Computed values

Task: estimate the r2SCAN50 result for MgAg₂SiSe₄ (I4̄2m, #121).
Answer: theoretical max. energy gap near EF 4.285 eV and theoretical E_gap (HOMO-LUMO) 4.285 eV